Calculated properties

According to r2SCAN, heavily doped SiGe (F-43m) with 3.7% substitution of Ge by Ga ([Ga] = 8.7×10²⁰ cm⁻³) (ordered alloy, periodic array of neutral dopants, at the undoped r2SCAN lattice) (remark: not checked against measurements) has a change in the Fermi level's distance below the VBM on including SOC (rigid bands of the undoped host holding as many holes) of 0.055 eV.
According to r2SCAN, SiGe (F-43m) with Bi on 1.56% of the Ge sites (3.7×10²⁰ cm⁻³) (ordered alloy, periodic array of neutral dopants, at the undoped r2SCAN lattice) (remark: not checked against measurements) has a change in the Fermi level's height above the CBM on including SOC (rigid bands of the undoped host filled with as many electrons) of 0.000 eV.
According to r2SCAN, InP (F-43m) with Cd on 3.7% of the In sites (7.3×10²⁰ cm⁻³) (periodic array of neutral dopants, at the undoped r2SCAN+rVV10 lattice) (remark: not checked against measurements) has a change in the Fermi level's distance below the VBM on including SOC (rigid bands of the undoped host holding as many holes) of 0.027 eV.
At the r2SCAN level, C2/m β-Ga₂O₃ with 2.5% Sn substitution on the Ga sublattice (9.5×10²⁰ dopants/cm³) (periodic array of neutral dopants, site beside 6 O, at the undoped r2SCAN lattice) (remark: not checked against measurements) shows a change in the Fermi level's height above the CBM on including SOC (rigid bands of the undoped host filled with as many electrons) of 0.000 eV.
At the r2SCAN level, 4.5×10²⁰ cm⁻³ Ga-doped SiC (polytype 3C, F-43m, Si-site dopant fraction 0.926%) (periodic array of neutral dopants, at the undoped r2SCAN lattice) (remark: not checked against measurements) shows a change in the Fermi level's distance below the VBM on including SOC (rigid bands of the undoped host holding as many holes) of 0.004 eV.
At the r2SCAN level, crystalline Si₃Ge (P-4m2) with 2.5×10²⁰ cm⁻³ of Al impurities at 2.08% Ge-site occupancy (ordered alloy, periodic array of neutral dopants, at the undoped r2SCAN lattice) (remark: not checked against measurements) shows a change in the Fermi level's distance below the VBM on including SOC (rigid bands of the undoped host holding as many holes) of 0.035 eV.
According to r2SCAN, Mo-doped SnO₂ (P42/mnm, 2.08% of Sn sites substituted, 5.7×10²⁰ cm⁻³) (periodic array of neutral dopants, at the undoped r2SCAN lattice) (remark: not checked against measurements; dopant states pin the Fermi level, so the carrier count is an estimate) has a change in the Fermi level's height above the CBM on including SOC (rigid bands of the undoped host filled with as many electrons) of 0.000 eV.
At the r2SCAN level, ZnO (P63mc) with B on 2.78% of the Zn sites (1.2×10²¹ cm⁻³) (periodic array of neutral dopants, at the undoped r2SCAN lattice) (remark: not checked against measurements) shows a change in the Fermi level's height above the CBM on including SOC (rigid bands of the undoped host filled with as many electrons) of 0.001 eV.
At the r2SCAN level, Ti-doped β-Ga₂O₃ (C2/m, 8.33% of Ga sites substituted, 3.2×10²¹ cm⁻³) (periodic array of neutral dopants, site beside 6 O, at the undoped r2SCAN lattice) (remark: not checked against measurements; dopant states pin the Fermi level, so the carrier count is an estimate) shows a change in the Fermi level's height above the CBM on including SOC (rigid bands of the undoped host filled with as many electrons) of 0.000 eV.
According to r2SCAN, diamond-structure Si (Fd-3m) in which Al replaces 0.781% of the atoms (N_Al = 3.9×10²⁰ cm⁻³) (periodic array of neutral dopants, at the undoped r2SCAN lattice) (remark: not checked against measurements) has a change in the Fermi level's distance below the VBM on including SOC (rigid bands of the undoped host holding as many holes) of 0.015 eV.
According to r2SCAN, diamond-structure Ge (Fd-3m) in which In replaces 0.463% of the atoms (N_In = 2.0×10²⁰ cm⁻³) (periodic array of neutral dopants, at the undoped r2SCAN lattice, conduction band edge taken at L) (remark: not checked against measurements) has a change in the Fermi level's distance below the VBM on including SOC (rigid bands of the undoped host holding as many holes) of 0.084 eV.
At the r2SCAN on r2SCAN+rVV10 geometries level, 2H-WS₂ (P63/mmc) substitutionally doped with tantalum to 5.7×10²⁰ cm⁻³ (3.12% of the tungsten sites) (bulk layered crystal, periodic array of neutral dopants, at the undoped r2SCAN+rVV10 lattice) (remark: not checked against measurements) shows a change in the Fermi level's distance below the VBM on including SOC (rigid bands of the undoped host holding as many holes) of -0.001 eV.
At the r2SCAN level, ZnO (space group P63mc) with 1.39% In occupancy of the Zn sites (5.9×10²⁰ In atoms per cm³) (periodic array of neutral dopants, at the undoped r2SCAN lattice) (remark: not checked against measurements) shows a change in the Fermi level's height above the CBM on including SOC (rigid bands of the undoped host filled with as many electrons) of 0.000 eV.
At the r2SCAN level, 4H-SiC (P63mc) doped with phosphorus to 3.0×10²¹ cm⁻³ (6.25% of the silicon sites) (periodic array of neutral dopants, site beside 4 C (quasi-cubic), at the undoped r2SCAN lattice, site symmetry 3m) (remark: not checked against measurements; another form is close in energy, and other methods may prefer it) shows a change in the Fermi level's height above the CBM on including SOC (rigid bands of the undoped host filled with as many electrons) of 0.000 eV.
At the r2SCAN level, 3C-SiC (F-43m) containing 3.0×10²¹ cm⁻³ of substitutional As_C (6.25% of the C sublattice) (periodic array of neutral dopants, at the undoped r2SCAN lattice) (remark: not checked against measurements) shows a change in the Fermi level's height above the CBM on including SOC (rigid bands of the undoped host filled with as many electrons) of 0.000 eV.
According to r2SCAN, heavily doped InAs (F-43m) with 3.12% substitution of As by Si ([Si] = 5.6×10²⁰ cm⁻³) (periodic array of neutral dopants, at the undoped r2SCAN+rVV10 lattice) (remark: not checked against measurements) has a change in the Fermi level's distance below the VBM on including SOC (rigid bands of the undoped host holding as many holes) of 0.095 eV.
At the r2SCAN level, 4H-SiC (P63mc) with As on 1.56% of the C sites (7.6×10²⁰ cm⁻³) (periodic array of neutral dopants, site beside 4 Si (hexagonal), at the undoped r2SCAN lattice, site symmetry 3m) (remark: not checked against measurements; another form is close in energy, and other methods may prefer it) shows a change in the Fermi level's height above the CBM on including SOC (rigid bands of the undoped host filled with as many electrons) of 0.000 eV.
At the r2SCAN level, P63mc 4H-SiC with 0.781% substitution of C by N (3.8×10²⁰ cm⁻³) (periodic array of neutral dopants, site beside 4 Si (hexagonal), at the undoped r2SCAN lattice, site symmetry 3m) (remark: not checked against measurements; another form is close in energy, and other methods may prefer it) shows a change in the Fermi level's height above the CBM on including SOC (rigid bands of the undoped host filled with as many electrons) of 0.000 eV.
At the r2SCAN level, crystalline Si₃Ge (P-4m2) with 1.9×10²⁰ cm⁻³ of As impurities at 1.56% Ge-site occupancy (ordered alloy, periodic array of neutral dopants, at the undoped r2SCAN lattice) (remark: not checked against measurements) shows a change in the Fermi level's height above the CBM on including SOC (rigid bands of the undoped host filled with as many electrons) of 0.000 eV.
At the r2SCAN level, β-Ga2O3 (C2/m) with Ta on 4.17% of the Ga sites (1.6×10²¹ cm⁻³) (periodic array of neutral dopants, site beside 6 O, at the undoped r2SCAN lattice) (remark: not checked against measurements) shows a change in the Fermi level's height above the CBM on including SOC (rigid bands of the undoped host filled with as many electrons) of 0.000 eV.
At the r2SCAN level, 3C-SiC (F-43m) containing 1.5×10²¹ cm⁻³ of substitutional B_C (3.12% of the C sublattice) (periodic array of neutral dopants, at the undoped r2SCAN lattice) (remark: not checked against measurements) shows a change in the Fermi level's distance below the VBM on including SOC (rigid bands of the undoped host holding as many holes) of 0.005 eV.
According to r2SCAN, InP (F-43m) with C on 3.12% of the P sites (6.1×10²⁰ cm⁻³) (periodic array of neutral dopants, at the undoped r2SCAN+rVV10 lattice) (remark: not checked against measurements) has a change in the Fermi level's distance below the VBM on including SOC (rigid bands of the undoped host holding as many holes) of 0.028 eV.
According to r2SCAN on r2SCAN+rVV10 geometries, 2H-MoSe₂:V (P63/mmc, [V] = 5.0×10²⁰ cm⁻³, 3.12% of Mo sites) (bulk layered crystal, periodic array of neutral dopants, at the undoped r2SCAN+rVV10 lattice) (remark: not checked against measurements) has a change in the Fermi level's distance below the VBM on including SOC (rigid bands of the undoped host holding as many holes) of 0.002 eV.
According to r2SCAN, SnO₂:Cl (P42/mnm, 2.08% of the O sublattice, [Cl] = 1.1×10²¹ cm⁻³) (periodic array of neutral dopants, at the undoped r2SCAN lattice, site symmetry mm2) (remark: not checked against measurements; another form is close in energy, and other methods may prefer it) has a change in the Fermi level's height above the CBM on including SOC (rigid bands of the undoped host filled with as many electrons) of -0.001 eV.